First-principles data

| formula | case | functional | remark | passivation reaction energy (negative if exothermic) exchanging atoms with O2 molecules and H2 molecules (Fermi level at mid-gap of Si0.5Ge0.5) [eV] | passivation reaction energy (negative if exothermic) from H2O, releasing 1/2 H2 (Fermi level at mid-gap of Si0.5Ge0.5) [eV] |
|---|---|---|---|---|---|
| Ge dangling bond (backed by two Si and one Ge) with added OH near the interface of SiO2 on relaxed Si0.5Ge0.5(001) | Si0.5Ge0.5 side of interface 1, d = 0.9 Å | r²SCAN | one site in one model; the site was built around H, so may be tight; a lower structure may be missing; not checked against measurements | -3.33 | -0.84 |